Calculated properties

Formula, Symmetry, Case, Method, tin isomer shift referenced to SnO2 or CaSnO3 [mm/s], Mössbauer quadrupole splitting of tin [mm/s], Principal EFG component Vzz at the Sn site [×10²¹ V/m²], Asymmetry parameter η of the Sn EFG tensor
K2SnF6·H2O, Fddd, 119Sn Mössbauer spectrum, r2SCAN meta-GGA, -0.26, -0.37, 4.32, 0.36
BaAgIn2Sn, I4mm, 119Sn Mössbauer spectrum, r2SCAN meta-GGA, 2.03, 0.31, -3.75, 0.00
ScIrSn, P-62m, 119Sn Mössbauer spectrum, r2SCAN meta-GGA, 1.55, -1.02, 12.2, 0.26
YNiRhSn, F-43m, 119Sn Mössbauer spectrum, r2SCAN meta-GGA, 1.43, 0.00, 0.02, 0.00